Calculations on the aqueous reaction H2O + H16Ge10O2 (SMILES [OH][Ge]1([OH])[GeH]2[GeH2][GeH]3[GeH2][GeH]([GeH2]2)[GeH2][GeH]1[GeH2]3) → H18Ge10O3 (SMILES [OH][Ge]([OH])([OH])[GeH]1[GeH2][GeH]2[GeH2][GeH2][GeH2][GeH]([GeH2]2)[GeH2]1) (undissociated solutes at 1 mol L⁻¹ in pure water, no explicit solvent molecules) with r2SCAN-D4/SMD//B3LYP-D4 (remark: checked against only a few measurements) yield a Gibbs free energy of reaction at 25 °C of 16.5 kJ/mol.

With DLPNO-CCSD(T)/CBS//B3LYP-D4 plus ωB97M-V/SMD solvation, we obtain for Si(OH)3(OCH3) + H3PO4 → CH3OH + Si(OH)3(OP(O)(OH)2) in aqueous solution (undissociated solutes at 1 mol L⁻¹ in pure water, no explicit solvent molecules) (remark: checked against only a few measurements) a Gibbs free energy of reaction at 25 °C of -2.7 kJ/mol.

Calculations on the solution-phase reaction CH3C(O)OOH + Si(OH)3(SiH2CH3) → CH3COOH + Si(OH)3(OSiH2CH3) (solvent: water) (undissociated solutes at 1 mol L⁻¹ in pure water, no explicit solvent molecules) with DLPNO-CCSD(T)/CBS//B3LYP-D4 plus ωB97M-V/SMD solvation (remark: checked against only a few measurements) yield a Gibbs free energy of reaction at 25 °C of -570.5 kJ/mol.

Calculations on the solution-phase reaction NH2OH + GeH(OH)(GeH3)2 → GeH(OH)(GeH3)(ONH2) + GeH4 (solvent: water) (undissociated solutes at 1 mol L⁻¹ in pure water, no explicit solvent molecules) with r2SCAN-D4/SMD//B3LYP-D4 (remark: checked against only a few measurements) yield a Gibbs free energy of reaction at 25 °C of -8.8 kJ/mol.